First-principles data

transition-state theory on optB88-vdW//r²SCAN+rVV10 run on a-SiO2 slab with 4.1 surface OH per nm², reaction [C5H15N2Si]* + Ru(tmm)(CO)3 → [C5H15N2Si]Ru(tmm)(CO)2* + CO (Ru(tmm)(CO)3 = tricarbonyl(trimethylenemethane)ruthenium) at a full inhibitor layer of tris(dimethylamino)(methyl)silane (bound by SiMe(NMe2)3 + H* → SiC5H15N2* + C2H7N; 1.4 per nm²), 1.45 nm² cell, gas at 10 Pa (remark: not checked against measurements; an unconfirmed saddle; one patch of a glass that a learned potential made; the slab has a lower form; with estimated vibrations) finished: log10 of the forward rate constant from the adsorbed state (s⁻¹) at 250 °C = -6.9
transition-state theory on ωB97M-V//r²SCAN+rVV10 run on (0001) surface of β-Si3N4 with 6.0 OH and 6.0 NH groups per square nanometre, reaction Ru(tmm)(CO)3 → Ru(tmm)(CO)2* + CO (Ru(tmm)(CO)3 = tricarbonyl(trimethylenemethane)ruthenium) at a full inhibitor layer of bis(dimethylamino)dimethylsilane (bound by SiMe2(NMe2)2 + H* → SiC4H12N* + C2H7N; 2.0 per nm²), 1.50 nm² cell, gas at 10 Pa (remark: not checked against measurements; from a constrained structure, not a true saddle; the slab has a lower form; with estimated vibrations) finished: log10 of the forward rate constant from the adsorbed state (s⁻¹) at 250 °C = -18.2
transition-state theory on rev-vdW-DF2//r²SCAN+rVV10 run on a-Al2O3 slab with 7.2 surface OH per nm², reaction O-[C4H12NSi]* + MoO2Br2 → O-MoOBr2(O[C4H12NSi])* at a full inhibitor layer of bis(dimethylamino)dimethylsilane (bound by SiMe2(NMe2)2 + H* → SiC4H12N* + C2H7N; 1.8 per nm²), less one molecule per cell,, 1.11 nm² cell, gas at 10 Pa (remark: not checked against measurements; an unconfirmed saddle; one patch of a glass that a learned potential made; other bonds change too; the slab has a lower form; with estimated vibrations) finished: log10 of the forward rate constant from the adsorbed state (s⁻¹) at 400 °C = 2.8
transition-state theory on optB88-vdW//r²SCAN+rVV10 run on monoclinic HfO2(001) after amination to coverages of 3.8 nm⁻² bridging NH2 and 3.8 nm⁻² bridging OH, reaction SiMe3(NMe2) → SiMe3* + NMe2* (SiMe3(NMe2) = (dimethylamino)trimethylsilane), 1.06 nm² cell, gas at 10 Pa (remark: r2SCAN+rVV10 missed its lab check on sticking probabilities; the slab has a lower form; with estimated vibrations) finished: log10 of the forward rate constant from the adsorbed state (s⁻¹) at 250 °C = 0.2
transition-state theory on rev-vdW-DF2//r²SCAN+rVV10 run on bare (0001) face of ruthenium, reaction [C6H15O3Si]* + Ru(EtCp)(dmpd) → dmpd* + [C6H15O3Si]Ru(EtCp)* (Ru(EtCp)(dmpd) = (2,4-dimethylpentadienyl)(ethylcyclopentadienyl)ruthenium) at a full inhibitor layer of trimethoxy(propyl)silane (bound by Si(nPr)(OMe)3 → SiC6H15O3* + ½ H2; 1.9 per nm²), 1.57 nm² cell, gas at 10 Pa (remark: not checked against measurements; from a constrained structure, not a true saddle; with estimated vibrations) finished: log10 of the forward rate constant from the adsorbed state (s⁻¹) at 250 °C = -25.3